Simulation summary

ordered Ge0.125Si0.875 (P-43m), p-type carriers by HSE06 with spin–orbit coupling → Seebeck coefficient at 300 K (doping 1e+18 per cm³) 482 μV/K, Seebeck coefficient at 300 K (doping 1e+19 per cm³) 291 μV/K, Seebeck coefficient at 300 K (doping 1e+20 per cm³) 132 μV/K, Seebeck coefficient at 300 K (doping 1e+21 per cm³) 34 μV/K